- V2CN(110) surface (P4/mmm, no. 123), film 4.1 angstroms in thickness: r²SCAN density of states within about 0.2 eV of the Fermi level 0.984 states/eV per atom
- Li7TaO6 (R3, no. 146), N on the O site (N_O) (6-fold site), 8.33% N-doped: GGA-PBEsol calculated widest gap near the Fermi level 2.946 eV, calculated gap between filled and empty levels 0.386 eV
- NbSSe (P63mc): DFT-LDA density of states within about 0.2 eV of the Fermi level 0.913 states/eV per atom
- NiCuAl2(110) surface (P4/mmm, no. 123), film 8.3 angstroms in thickness: optB86b-vdW work function 4.84 eV